DFT results

Task: estimate the LAK result for K4P3 [#63] (r2SCAN structure, axes a < b < c) (remark: without dispersion, so weakly bound layers or chains may lie too far apart).
Answer: Fermi velocity averaged over the Fermi surface 2.83 ×10⁵ m/s

Task: estimate the DFT-PBEsol result for FeB-type titanium monosilicide (r2SCAN structure, axes b < c < a).
Answer: Fermi velocity averaged over the Fermi surface 3.68 ×10⁵ m/s

Task: estimate the DFT-HSE06 result for half-Heusler MgNiBi [#216] (r2SCAN structure).
Answer: Fermi velocity averaged over the Fermi surface 9.29 ×10⁵ m/s

Task: estimate the DFT-HSE06 result for Mo2NiB2 [Immm] (r2SCAN structure, axes a < b < c).
Answer: Fermi velocity averaged over the Fermi surface 4.95 ×10⁵ m/s

Task: estimate the LAK result for ZrRuAs [#189] (r2SCAN structure).
Answer: Fermi velocity averaged over the Fermi surface 2.67 ×10⁵ m/s

Task: estimate the r²SCAN + spin-orbit coupling result for IrGa2 [#63] (r2SCAN structure, axes a < c < b).
Answer: Fermi velocity averaged over the Fermi surface 8.32 ×10⁵ m/s

Q: What does r²SCAN + spin-orbit coupling give for La2Rh7 [#166] (r2SCAN structure)?
A: The Fermi velocity averaged over the Fermi surface is 3.02 ×10⁵ m/s.

Task: estimate the DFT-HSE06 result for Li2AgSn [#225] (r2SCAN structure) (remark: the lattice has imaginary phonons at 295 K in one or more functionals).
Answer: Fermi velocity averaged over the Fermi surface 11.9 ×10⁵ m/s